Simulation summary

## B3Ga5P8 [R3m, no. 160]
HSE06 results
theoretical band gap: 1.5 eV

## GeNiO6Y2 [R-3, no. 148]
HSE06 results
volume: 11 Å³/atom